Q: What does hybrid DFT (HSE06) give for HBr2 (P21/c)?
A: The calculated smallest direct band-gap energy E$_{g}$,dir is 3.52 eV.

Q: What does hybrid DFT (HSE06) give for LaLuSe$_{3}$ (No. 63)?
A: The calculated smallest direct band-gap energy E$_{g}$,dir is 1.68 eV.

Task: estimate the hybrid DFT (HSE06) result for dicalcium silicide (No. 225).
Answer: calculated smallest direct band-gap energy E$_{g}$,dir 1.05 eV
When Ca2Si (Pnma) is measured, the band gap is 0.9 eV (298 K, from conductivity slope or optical absorption edge, not stated which).

Q: What does r2SCAN+rVV10 give for NaLaVO4 (P4/nmm)?
A: The calculated smallest direct band-gap energy E$_{g}$,dir is 0.96 eV.